Computed values

Within vdW-DF2, Al2NP [R3m] (at 7.5 GPa) is found to have a V/N of 14.9 A^3/atom.
SnMoO4 [I41md] was studied in DFT-r2SCAN (remark: not the ground state), where its V/N equals 11.8 A^3/atom.
SrLa$_2$F$_8$ [#12] was studied in vdW-DF-cx, where its V/N equals 15.1 A^3/atom.
B$_5$N$_2$P$_2$As [#119] (pressure: 2.5 GPa) was studied in DFT-PBEsol, where its V/N equals 9.4 A^3/atom.
Within MACE-MPA-0 (machine-learned potential), W$_4$CuAgAl$_6$ [#12] is found to have a V/N of 14.8 A^3/atom.
ordered Sn$_{0.5}$Ge$_{2.5}$C [#35] (pressure: 8 GPa) was studied in HSE12s (remark: doubtful: the cell's symmetry or starting geometry may have kept it from a lower structure), where its V/N equals 16.6 A^3/atom.
MgIn$_2$Se$_4$ [#121] was studied in DFT-r2SCAN, where its V/N equals 28.7 A^3/atom.
Within HSE12s, Zr2VAl3 [R-3m] (remark: doubtful) is found to have a V/N of 18.0 A^3/atom.
Within PET-OMAD-S (machine-learned potential), TaCuAl [#107] is found to have a V/N of 14.5 A^3/atom.
Within DFT (LDA), AgZnVO$_4$ [#82] (ε$_{biax}$ = +0.8% in the (100) plane) is found to have a V/N of 14.5 A^3/atom.
Within DFT-r2SCAN, Ca2MgNP [P4/mmm] is found to have a V/N of 18.6 A^3/atom.
GeVCSn [#9] (pressure: 5 GPa) was studied in DFT-PBEsol, where its V/N equals 14.6 A^3/atom.
In3GaSe2S2 [R3m] (-1% biaxial strain in the (0001) plane) was studied in HSE06+D3(BJ), where its V/N equals 25.2 A^3/atom.
KNa$_2$BN$_2$ [#139] was studied in MS1, where its V/N equals 15.3 A^3/atom.
Within rev-vdW-DF2, ZrSSe [P3m1] is found to have a V/N of 23.9 A^3/atom.
Within LDA+U, Au$_2$ZnSiTe$_4$ [#121] is found to have a V/N of 28.0 A^3/atom.